Tricarbonyl(trimethylenemethane)ruthenium adsorbed on a full inhibitor layer of trimethoxy(propyl)silane (bound by Si(nPr)(OMe)3 → SiC6H15O3* + ½ H2; 1.9 per nm²), less one molecule per cell, on pristine Ru(0001) (at a gas pressure of 10 Pa, in a 1.57 nm² simulation cell) was studied in transition-state theory on r²SCAN+rVV10 (remark: not checked against measurements; with estimated vibrations), where its log10 of the equilibrium fractional coverage by the intact molecule, ignoring reactions (250 °C) equals -3.3. Bis(cyclopentadienyl)ruthenium adsorbed on a full inhibitor layer of ethanol (bound by EtOH → C2H5O* + ½ H2; 6.7 per nm²) on clean TiN(100) surface (at a gas pressure of 10 Pa, in a 1.78 nm² simulation cell) was studied in transition-state theory on optB88-vdW//r²SCAN+rVV10 (remark: not checked against measurements; with estimated vibrations), where its log10 of the equilibrium fractional coverage by the intact molecule, ignoring reactions (250 °C) equals -7.3. Within transition-state theory on rev-vdW-DF2//r²SCAN+rVV10, bis(tert-butylimido)bis(dimethylamido)molybdenum adsorbed on a full inhibitor layer of butanal (bound by butanal → C4H7O* + ½ H2; 4.0 per nm²) on bare W(110) (1.48 nm² cell, gas at 10 Pa) (remark: not checked against measurements; with estimated vibrations) is found to have a log10 of the equilibrium fractional coverage by the intact molecule, ignoring reactions (250 °C) of -11.3. Within transition-state theory on optB88-vdW//r²SCAN+rVV10, ethanol adsorbed on model SiOCH: methylated a-SiO₂, 2.8 Si-CH₃ nm⁻², 1.4 OH nm⁻² (at a gas pressure of 10 Pa, in a 1.45 nm² simulation cell) (remark: not checked against measurements; one patch of a glass that a learned potential made; the slab may have a lower form) is found to have a log10 of the equilibrium fractional coverage by the intact molecule, ignoring reactions (250 °C) of -4.8. Within transition-state theory on r²SCAN+rVV10, trimethylindium adsorbed on bare Mo(110) (1.12 nm² cell, gas at 10 Pa) is found to have a log10 of the equilibrium fractional coverage by the intact molecule, ignoring reactions (250 °C) of -6.6. MoCl5 adsorbed on a full inhibitor layer of pyrrole (bound by pyrrole + OH* → C4H4N* + H2O; 2.7 per nm²), less one molecule per cell, on a-Al₂O₃ (7.2 OH/nm²) (at a gas pressure of 10 Pa, in a 1.11 nm² simulation cell) was studied in transition-state theory on optB88-vdW//r²SCAN+rVV10 (remark: not checked against measurements; one patch of a glass that a learned potential made; the slab has a lower form; with estimated vibrations), where its log10 of the equilibrium fractional coverage by the intact molecule, ignoring reactions (400 °C) equals -0.5. (cyclopentadienyl)tris(dimethylamido)hafnium adsorbed on a full inhibitor layer of acetic acid (bound by AcOH + NH2* → C2H3O2* + NH3; 4.3 per nm²) on amorphous Si₃N₄ with 4.3 NH₂ and 4.3 NH per 100 Å² of surface (at a gas pressure of 10 Pa, in a 1.16 nm² simulation cell) was studied in transition-state theory on optB88-vdW//r²SCAN+rVV10 (remark: not checked against measurements; one patch of a glass that a learned potential made; the slab has a lower form; with estimated vibrations), where its log10 of the equilibrium fractional coverage by the intact molecule, ignoring reactions (250 °C) equals -5.2. Tetrakis(ethylmethylamido)hafnium adsorbed on a full inhibitor layer of ethanol (bound by EtOH → C2H5O* + ½ H2; 4.7 per nm²), less one molecule per cell, on bare Cu(111) (1.48 nm² cell, gas at 10 Pa) was studied in transition-state theory on r²SCAN+rVV10 (remark: not checked against measurements; with estimated vibrations), where its log10 of the equilibrium fractional coverage by the intact molecule, ignoring reactions (250 °C) equals -8.2. Within transition-state theory on r²SCAN+rVV10, iodoethane adsorbed on a-HfO₂ (6.7 OH/nm²) (at a gas pressure of 10 Pa, in a 1.19 nm² simulation cell) (remark: not checked against measurements; one patch of a glass that a learned potential made) is found to have a log10 of the equilibrium fractional coverage by the intact molecule, ignoring reactions (250 °C) of -5.0. HfCl4 adsorbed on a full inhibitor layer of bis(dimethylamino)dimethylsilane (bound by SiMe2(NMe2)2 + H* → SiC4H12N* + C2H7N; 1.4 per nm²) on Cu₂O(100) with bridging OH at an areal density of 5.6/nm², standing in for copper's native oxide (at a gas pressure of 10 Pa, in a 1.43 nm² simulation cell) was studied in transition-state theory on rev-vdW-DF2//r²SCAN+rVV10 (remark: not checked against measurements; with estimated vibrations), where its log10 of the equilibrium fractional coverage by the intact molecule, ignoring reactions (250 °C) equals -1.7. MoO2Br2 adsorbed on a-Ta₂O₅ (4.7 OH/nm²) (at a gas pressure of 10 Pa, in a 1.27 nm² simulation cell) was studied in transition-state theory on rev-vdW-DF2//r²SCAN+rVV10 (remark: not checked against measurements; includes a surface proton's move; one patch of a glass that a learned potential made; the slab has a lower form), where its log10 of the equilibrium fractional coverage by the intact molecule, ignoring reactions (250 °C) equals -2.3. Within transition-state theory on rev-vdW-DF2//r²SCAN+rVV10, aniline adsorbed on bare NiSi(010), in the setting Pnma, whose b is the shortest axis (1.13 nm² cell, gas at 10 Pa) (remark: not checked against measurements; the slab has a lower form) is found to have a log10 of the equilibrium fractional coverage by the intact molecule, ignoring reactions (250 °C) of 0.0. Within transition-state theory on rev-vdW-DF2//r²SCAN+rVV10, bis(ethylcyclopentadienyl)ruthenium adsorbed on a full inhibitor layer of pyridine (bound by pyridine + H* → C5H6N*; 1.4 per nm²) on a-TiO₂ (4.1 OH/nm²) (at a gas pressure of 10 Pa, in a 1.46 nm² simulation cell) (remark: not checked against measurements; one patch of a glass that a learned potential made; the reference layer relaxed to a lower form; with estimated vibrations) is found to have a log10 of the equilibrium fractional coverage by the intact molecule, ignoring reactions (250 °C) of -7.3. RuO4 adsorbed on bare Ir(111) (1.02 nm² cell, gas at 10 Pa) was studied in transition-state theory on r²SCAN+rVV10 (remark: a lower, reacted state exists), where its log10 of the equilibrium fractional coverage by the intact molecule, ignoring reactions (250 °C) equals 0.0. Within transition-state theory on HSE06-D3(BJ)//r²SCAN+rVV10, bis(tert-butylimido)bis(dimethylamido)molybdenum adsorbed on AlN(0001) with 75% of the surface Al atoms bearing NH₂ and 25% bearing NH₃ (at a gas pressure of 10 Pa, in a 1.00 nm² simulation cell) (remark: not checked against measurements; crowded by its periodic images; the polar slab has an unscreened field) is found to have a log10 of the equilibrium fractional coverage by the intact molecule, ignoring reactions (250 °C) of -5.8. Within transition-state theory on rev-vdW-DF2//r²SCAN+rVV10, HfCl4 adsorbed on disordered RuO₂/Ru(0001) with 3.8 OH nm⁻², a stand-in for ruthenium's native oxide (at a gas pressure of 10 Pa, in a 1.57 nm² simulation cell) (remark: not checked against measurements; includes a change of the surface's moments; its electronic state is in doubt; one patch of a glass that a learned potential made) is found to have a log10 of the equilibrium fractional coverage by the intact molecule, ignoring reactions (250 °C) of 0.0.